Calculated properties

O-vacancy defect near the interface of an amorphous HfO₂ film on amorphous InGa₃Zn₂O₈, 2.5 Å into the amorphous InGa3Zn2O8 from interface 1, total charge +1, reaction: H in the O vacancy → the vacancy + H on a nearby anion | r²SCAN + transition-state theory with a kT/h prefactor (remark: one path at one site in one model; not checked against measurements) | lg(kf/s⁻¹), ZPE-corrected, at 125 °C: 4.3 | lg(kf/s⁻¹), ZPE-corrected, at 400 °C: 8.1 | common logarithm of the zero-point-corrected back-reaction rate in s⁻¹ at 125 °C: 6.2 | common logarithm of the zero-point-corrected back-reaction rate in s⁻¹ at 400 °C: 9.2
a regular Si-O bond near the interface of amorphous SiO2 on amorphous InGaZnO4 (model 2), 2.1 Å into the amorphous SiO2 from interface 1, total charge 0, reaction: Si-O + a free H atom → Si• + H-O | r²SCAN+rVV10 + transition-state theory with a kT/h prefactor (remark: one path at one site in one model; an end point may not be fully relaxed; a higher saddle may be missing; more than one step, with one saddle converged; not checked against measurements) | lg(kf/s⁻¹), ZPE-corrected, at 125 °C: 1.7 | lg(kf/s⁻¹), ZPE-corrected, at 400 °C: 6.5
near-interface Si dangling bond backed by three C, SiO₂ on 4H-SiC(11̄00), 0.3 Å into the 4H-SiC from interface 2, total charge 0, reaction: Si• + H2 → Si-H + H | LC-ωPBE + transition-state theory with a kT/h prefactor (remark: one path at one site in one model; the same calculation in HSE06 missed its lab check) | lg(kf/s⁻¹), ZPE-corrected, at 125 °C: 5.2 | lg(kf/s⁻¹), ZPE-corrected, at 400 °C: 8.6
Si4O5N2 on Si(001), Si dangling bond (backed by three Si, a centre of the Pb family) near the interface, 0.9 Å into the Si from interface 1, total charge +1, reaction: among the atoms of Si-H + H in a bond of the channel, a step that breaks Si-H and Si-H and forms Si-Si and H-H | r²SCAN + transition-state theory with a kT/h prefactor (remark: one path at one site in one model; a more direct path may be much lower; a lower spin state wasn't relaxed; the same calculation in HSE06 missed its lab check) | lg(kf/s⁻¹), ZPE-corrected, at 125 °C: -2.1 | lg(kf/s⁻¹), ZPE-corrected, at 400 °C: 4.3
SiO₂ on Si₀.₇₅Ge₀.₂₅(001) with the in-plane lattice parameter of the Si₀.₇₅Ge₀.₂₅ fixed to that of Si, Si dangling bond (backed by two Si and one Ge, a centre of the Pb family) near the interface, 0.9 Å into the Si0.75Ge0.25 from interface 1, total charge 0, reaction: Si-H + HF → Si-F + H2 | RPBE + transition-state theory with a kT/h prefactor (remark: one path at one site in one model; not checked against measurements) | lg(kf/s⁻¹), ZPE-corrected, at 125 °C: -3.2 | lg(kf/s⁻¹), ZPE-corrected, at 400 °C: 3.6
O-vacancy defect near the interface of an amorphous ZrO₂ film on amorphous Al₂O₃, 0.1 Å into the amorphous Al2O3 from interface 1, total charge +2, reaction: H in the O vacancy + H on a nearby anion → the vacancy + H2 | r²SCAN + transition-state theory with a kT/h prefactor (remark: one path at one site in one model; not checked against measurements) | lg(kf/s⁻¹), ZPE-corrected, at 125 °C: -1.1 | lg(kf/s⁻¹), ZPE-corrected, at 400 °C: 4.9 | common logarithm of the zero-point-corrected back-reaction rate in s⁻¹ at 125 °C: 9.0 | common logarithm of the zero-point-corrected back-reaction rate in s⁻¹ at 400 °C: 10.9
O-vacancy defect near the interface of an amorphous Al₂O₃ film on amorphous InGaZnO₄, 2.4 Å into the amorphous InGaZnO4 from interface 1, total charge +1, reaction: H in the O vacancy → the vacancy + H on a nearby anion | HISS + transition-state theory with a kT/h prefactor (remark: one path at one site in one model; the reactants have a lower arrangement; not checked against measurements) | lg(kf/s⁻¹), ZPE-corrected, at 125 °C: -5.5 | lg(kf/s⁻¹), ZPE-corrected, at 400 °C: 2.3
Ge dangling bond back-bonded to three Ge atoms near the GeO₂/Ge(001) interface, 1.5 Å into the Ge from interface 2, total charge 0, reaction: Ge• + H2 → Ge-H + H | r²SCAN + transition-state theory with a kT/h prefactor (remark: one path at one site in one model; the released atom ends up bonded, not free; the reactants have a lower arrangement; not checked against measurements) | lg(kf/s⁻¹), ZPE-corrected, at 125 °C: 4.6 | lg(kf/s⁻¹), ZPE-corrected, at 400 °C: 8.2
Si dangling bond with two Si and one O back bonds near the Si(001)/Al₂O₃ interface, 0.6 Å into the Si from interface 2, the lower (001) face of Si against Al2O3, total charge 0, reaction: Si• + H2 → Si-H + H | r²SCAN+rVV10 + transition-state theory with a kT/h prefactor (remark: one path at one site in one model; the released atom ends up bonded, not free; the same calculation in HSE06 missed its lab check) | lg(kf/s⁻¹), ZPE-corrected, at 125 °C: 3.6 | lg(kf/s⁻¹), ZPE-corrected, at 400 °C: 7.6
Si dangling bond (backed by one Ge, one O and one Si) near the interface of HfO₂/SiO₂ on Si₀.₇₅Ge₀.₂₅(001) strained to Si, 0.6 Å into the Si0.75Ge0.25 from interface 1, the upper (001) face of Si0.75Ge0.25 against SiO2, total charge 0, reaction: Si-H + NH3 → Si-NH2 + H2 | r²SCAN+rVV10 + transition-state theory with a kT/h prefactor (remark: one path at one site in one model; an end point may not be fully relaxed; not checked against measurements) | lg(kf/s⁻¹), ZPE-corrected, at 125 °C: -32.1 | lg(kf/s⁻¹), ZPE-corrected, at 400 °C: -13.5
threefold-coordinated In atom (two As neighbors, one O neighbor, one dangling bond) near the HfO₂/In-terminated InAs(001) interface, 0.3 Å into the InAs from interface 1, the upper cation-terminated (001) face of InAs against HfO2, total charge 0, reaction: In-H → bare In + H in a nearby bond | r²SCAN + transition-state theory with a kT/h prefactor (remark: one path at one site in one model; the bonds that change differ from those named; not checked against measurements) | lg(kf/s⁻¹), ZPE-corrected, at 125 °C: -4.7 | lg(kf/s⁻¹), ZPE-corrected, at 400 °C: 2.7 | common logarithm of the zero-point-corrected back-reaction rate in s⁻¹ at 125 °C: 9.6 | common logarithm of the zero-point-corrected back-reaction rate in s⁻¹ at 400 °C: 11.2
O-vacancy defect near the interface of an amorphous HfO₂ film on amorphous InGaZn₄O₇, 2.0 Å into the amorphous InGaZn4O7 from interface 2, total charge +2, reaction: H in the O vacancy + H on a nearby anion → the vacancy + H2 | HSE06 + transition-state theory with a kT/h prefactor (remark: one path at one site in one model; the H2 is bound to the site; not checked against measurements) | lg(kf/s⁻¹), ZPE-corrected, at 125 °C: -8.1 | lg(kf/s⁻¹), ZPE-corrected, at 400 °C: 0.7 | common logarithm of the zero-point-corrected back-reaction rate in s⁻¹ at 125 °C: 4.4 | common logarithm of the zero-point-corrected back-reaction rate in s⁻¹ at 400 °C: 8.1
a regular Si-O bond near the interface of SiO2 on the polar faces of GaN, 1.3 Å into the amorphous SiO2 from interface 1, the Ga face, (0001), of GaN against SiO2, total charge 0, reaction: Si-O + HF → Si-F + H-O | HISS + transition-state theory with a kT/h prefactor (remark: one path at one site in one model; not checked against measurements) | lg(kf/s⁻¹), ZPE-corrected, at 125 °C: -11.2 | lg(kf/s⁻¹), ZPE-corrected, at 400 °C: -1.1 | common logarithm of the zero-point-corrected back-reaction rate in s⁻¹ at 125 °C: -16.2 | common logarithm of the zero-point-corrected back-reaction rate in s⁻¹ at 400 °C: -4.1
a Si dangling bond (backed by two O and one Si) near the interface of SiO2 on Si(111), 1.4 Å into the amorphous SiO2 from interface 1, total charge 0, reaction: Si• + H2 → Si-H + H | RPBE + transition-state theory with a kT/h prefactor (remark: one path at one site in one model; the released atom ends up bonded, not free; an end point may not be fully relaxed; more than one step, with one saddle converged; the same calculation in HSE06 missed its lab check) | lg(kf/s⁻¹), ZPE-corrected, at 125 °C: 6.9 | lg(kf/s⁻¹), ZPE-corrected, at 400 °C: 9.6
Ga dangling bond (two As and one O neighbours) near the interface of Al₂O₃ on Ga-terminated GaAs(001), 0.8 Å into the GaAs from interface 1, the upper cation-terminated (001) face of GaAs against Al2O3, total charge -1, reaction: Ga-H + H in a bond of the channel → bare Ga + H2 | HSE06 + transition-state theory with a kT/h prefactor (remark: one path at one site in one model; the H2 is bound to the site; an end point may not be fully relaxed; the path dips below its start; not checked against measurements) | lg(kf/s⁻¹), ZPE-corrected, at 125 °C: 0.2 | lg(kf/s⁻¹), ZPE-corrected, at 400 °C: 5.7
O-vacancy defect near the interface of an amorphous HfO₂ film on amorphous SiO₂, 0.3 Å into the amorphous HfO2 from interface 1, total charge 0, reaction: the O vacancy + H2 → 2 H on its cations | HSE06 + transition-state theory with a kT/h prefactor (remark: one path at one site in one model; the H2 is bound to the site; the reactants have a lower arrangement; not checked against measurements) | lg(kf/s⁻¹), ZPE-corrected, at 125 °C: 11.0 | lg(kf/s⁻¹), ZPE-corrected, at 400 °C: 12.0
N vacancy near the interface of a Si₃N₄ layer on the polar faces of GaN, 3.3 Å into the GaN from interface 2, the N face, (000-1), of GaN against Si3N4, total charge +2, reaction: H in the N vacancy → the vacancy + H on a nearby anion | r²SCAN + transition-state theory with a kT/h prefactor (remark: one path at one site in one model; a higher saddle may be missing; more than one step, with one saddle converged; not checked against measurements) | lg(kf/s⁻¹), ZPE-corrected, at 125 °C: -9.7 | lg(kf/s⁻¹), ZPE-corrected, at 400 °C: -0.2 | common logarithm of the zero-point-corrected back-reaction rate in s⁻¹ at 125 °C: -14.9 | common logarithm of the zero-point-corrected back-reaction rate in s⁻¹ at 400 °C: -3.3
S monovacancy near the interface of h-BN-capped monolayer MoS₂, 1.5 Å into the monolayer MoS2 from interface 1, total charge 0, reaction: the S vacancy + H2 → 2 H on its cations | r²SCAN+rVV10 + transition-state theory with a kT/h prefactor (remark: one path at one site in one model; may include a change elsewhere in the stack; a lower spin state wasn't relaxed; not checked against measurements) | lg(kf/s⁻¹), ZPE-corrected, at 125 °C: 8.0 | lg(kf/s⁻¹), ZPE-corrected, at 400 °C: 10.2 | common logarithm of the zero-point-corrected back-reaction rate in s⁻¹ at 125 °C: 1.0 | common logarithm of the zero-point-corrected back-reaction rate in s⁻¹ at 400 °C: 6.1
O-vacancy defect near the interface of an amorphous Al₂O₃ film on amorphous In₃GaZn₂O₈, 0.4 Å into the amorphous In3GaZn2O8 from interface 1, total charge +1, reaction: H in the O vacancy → the vacancy + H on a nearby anion | HSE06 + transition-state theory with a kT/h prefactor (remark: one path at one site in one model; not checked against measurements) | lg(kf/s⁻¹), ZPE-corrected, at 125 °C: -7.8 | lg(kf/s⁻¹), ZPE-corrected, at 400 °C: 0.9 | common logarithm of the zero-point-corrected back-reaction rate in s⁻¹ at 125 °C: -5.2 | common logarithm of the zero-point-corrected back-reaction rate in s⁻¹ at 400 °C: 2.4
regular As-As bond near the Al₂O₃/As-terminated In₀.₅Ga₀.₅As(001) interface, 1.2 Å into the In0.5Ga0.5As from interface 2, the lower As-terminated (001) face of In0.5Ga0.5As against Al2O3, total charge +1, reaction: among the atoms of As-H-As, a step that breaks As-As and As-H and forms As-As and O-H | HISS + transition-state theory with a kT/h prefactor (remark: one path at one site in one model; a more direct path may be much lower; more than one step, with one saddle converged; not checked against measurements) | lg(kf/s⁻¹), ZPE-corrected, at 125 °C: -11.7 | lg(kf/s⁻¹), ZPE-corrected, at 400 °C: -1.4 | common logarithm of the zero-point-corrected back-reaction rate in s⁻¹ at 125 °C: 5.0 | common logarithm of the zero-point-corrected back-reaction rate in s⁻¹ at 400 °C: 8.5
(001) silicon with a Si₂N₂O overlayer, Si dangling bond (backed by three Si, a centre of the Pb family) near the interface, 0.8 Å into the Si from interface 1, total charge 0, reaction: Si-H + HF → Si-F + H2 | r²SCAN + transition-state theory with a kT/h prefactor (remark: one path at one site in one model; an end point may not be fully relaxed; not checked against measurements) | lg(kf/s⁻¹), ZPE-corrected, at 125 °C: 10.3 | lg(kf/s⁻¹), ZPE-corrected, at 400 °C: 11.6 | common logarithm of the zero-point-corrected back-reaction rate in s⁻¹ at 125 °C: -2.7 | common logarithm of the zero-point-corrected back-reaction rate in s⁻¹ at 400 °C: 3.9
interface of SiO₂ on Si₀.₅Ge₀.₅(001) (strained to match Si) with a nearby Si dangling bond whose three back bonds go to Ge, O and Si, 0.7 Å into the Si0.5Ge0.5 from interface 2, total charge +1, reaction: among the atoms of Si-H + H in a bond of the channel, a step that breaks Si-H and Si-H and forms Si-Si and H-H | HISS + transition-state theory with a kT/h prefactor (remark: one path at one site in one model; a more direct path may be much lower; the H2 is bound to the site; the same calculation in HSE06 missed its lab check) | lg(kf/s⁻¹), ZPE-corrected, at 125 °C: -2.0 | lg(kf/s⁻¹), ZPE-corrected, at 400 °C: 4.3 | common logarithm of the zero-point-corrected back-reaction rate in s⁻¹ at 125 °C: 3.6 | common logarithm of the zero-point-corrected back-reaction rate in s⁻¹ at 400 °C: 7.7
an O vacancy near the interface of amorphous HfO2 on monolayer WSe2, 3.2 Å into the amorphous HfO2 from interface 1, total charge +1, reaction: H in the O vacancy → the vacancy + H on a nearby anion | r²SCAN+rVV10 + transition-state theory with a kT/h prefactor (remark: one path at one site in one model; an end point may not be fully relaxed; not checked against measurements) | lg(kf/s⁻¹), ZPE-corrected, at 125 °C: -13.0 | lg(kf/s⁻¹), ZPE-corrected, at 400 °C: -2.2
regular O atom near the interface of amorphous Al2O3 on ZnO(11-20), 3.1 Å into the amorphous Al2O3 from interface 1, total charge +1, reaction: O-H → H on another O, sought towards the channel's middle | HISS + transition-state theory with a kT/h prefactor (remark: one path at one site in one model; not checked against measurements) | lg(kf/s⁻¹), ZPE-corrected, at 125 °C: -4.2 | lg(kf/s⁻¹), ZPE-corrected, at 400 °C: 3.0 | common logarithm of the zero-point-corrected back-reaction rate in s⁻¹ at 125 °C: 3.7 | common logarithm of the zero-point-corrected back-reaction rate in s⁻¹ at 400 °C: 7.7